First-principles data

Formula  Space group  Case  Theory  Remark  Ionization potential [eV]
trigonal NaLiCuF6  P312  (11-20) facet, 5.0 Å film  PBEsol  -  8.47
trigonal CaAg2S2  P-3m1  (11-20) facet, 4.1 Å film  LDA  -  5.02
monoclinic La2AuP2O  C2/m  (110) facet, 11.9 Å film  vdW-DF-C09  -  2.79
tetragonal ordered ZnSn0.5Si0.5As2  I-42m  (100) facet, 14.2 Å film  PBEsol  -  5.04
triclinic Sb2S3  P-1  sheet, 2 layers  HSE12s  -  6.09
orthorhombic Ba2SrCl6  Immm  (100) facet, 10.1 Å film  HSE06  -  7.12
orthorhombic ordered Mg0.5Cd0.5S  Pmc21  (110) facet, 14.1 Å film  r2SCAN+rVV10  -  6.46
orthorhombic Sn2Se3  Pnma  (010) facet, 6.0 Å film  LDA  doubtful: the cells may differ in a second way, such as a distortion that only some of them made, so their differences needn't come from the stated change  5.85